Calculated properties

1. Y$_{3}$Ni$_{3}$Ga in Cmcm, No. 63: DFT (r2SCAN) colour CIELAB (L*) 79, colour CIELAB (a*) 0.00, colour CIELAB (b*) 1, colour CIELAB (C*) 1
2. CaMgCu2Ga2 in P-3m1: DFT (r2SCAN) permittivity at 633 nm (ε1) -9.2, permittivity at 633 nm (ε2) 18
3. niobium mononitride in I4$_{1}$md, No. 109: DFT (r2SCAN) electron density of states mass 1.7 m_e, effective density of conduction states at 300 K 5.7e+19 per cm³, distance to the next conduction band 0.79 eV, hole mass 0.92 m_e, hole density of states mass 2.6 m_e, effective density of valence states at 300 K 1.1e+20 per cm³
4. Ca$_{2}$Al$_{2}$Hf$_{2}$O$_{9}$ in Pbcn, No. 60: DFT (r2SCAN) energy above hull 0.0 meV/atom, cohesive energy 6.86 eV/atom, density 5.64 g/cm³, formation energy with spin-orbit coupling -3.549 eV/atom
5. LiH$_{3}$As$_{2}$O$_{7}$ in C2/m, No. 12: DFT (r2SCAN) elastic constant (C44) 33.9 GPa, elastic constant (C55) 38.0 GPa, elastic constant (C66) 20.0 GPa, elastic constant (C15) -3.3 GPa, elastic constant (C25) 3.5 GPa, elastic constant (C35) 6.6 GPa
6. MoNiPt$_{2}$ in Pmmn, No. 59: DFT (r2SCAN) states at Fermi level with spin-orbit coupling 0.87 per eV per atom
7. Y3Rh9Sn3Ge2 in P-62m: DFT (r2SCAN) width of hyperbolic range 0.00 eV, mean interband ε2 from 800 to 2500 nm 40
8. Sr2AlSi2 in C2/m: DFT (r2SCAN) wavelength (dip in reflectance) 730 nm, reflectance (dip in reflectance) 33 %
9. Ca2RhZn3 in R-3m: DFT (r2SCAN) nearest neighbours (Zn–Zn) 2.69 Å, nearest neighbours (Rh–Zn) 2.71 Å, nearest neighbours (Ca–Zn) 3.15 Å
10. Na$_{2}$YReN$_{4}$ in I2$_{1}$2$_{1}$2$_{1}$, No. 24: DFT (r2SCAN) energy above hull 38 meV/atom, cohesive energy 4.90 eV/atom, density 5.44 g/cm³, formation energy with spin-orbit coupling -0.768 eV/atom
11. Pd$_{3}$Cu$_{4}$Au in P4/mmm, No. 123: DFT (r2SCAN) energy of formation -0.12 eV per atom
12. Hf$_{2}$Ti$_{4}$In$_{2}$N in I4/mmm, No. 139: DFT (r2SCAN) nearest neighbours (Ti–N) 2.12 Å, nearest neighbours (Hf–N) 2.24 Å, nearest neighbours (Ti–In) 2.99 Å
13. Co2NiRhAl4 in R-3m: DFT (r2SCAN) shear modulus 110 GPa, Young's modulus 273 GPa, Poisson ratio 0.24, density 6.61 g/cm³, hydrostatic bulk modulus 176 GPa, universal anisotropy index 0.42
14. C$_{4}$H$_{5}$N$_{3}$O$_{5}$ in P$\bar{1}$, No. 2: r2SCAN+rVV10 electrons per atom (filled shells, C 2p) 2.2, band centre from the valence band top (filled shells, C 2p) -5.18 eV, electrons per atom (filled shells, H 1s) 0.5, band centre from the valence band top (filled shells, H 1s) -7.09 eV, electrons per atom (filled shells, O 2p) 4.6, band centre from the valence band top (filled shells, O 2p) -3.26 eV
15. Na4SrF6 in R-3c: DFT (r2SCAN) electron mass (in the ab plane) 0.66 m_e, electron mass (along c) 0.67 m_e
16. CaAg$_{2}$P$_{2}$ in I4/mmm, No. 139: DFT (r2SCAN) absorption of a small sphere in water (400 to 700 nm) 11 μm²/μm³, absorption of a small sphere in water (700 to 1350 nm) 6.8 μm²/μm³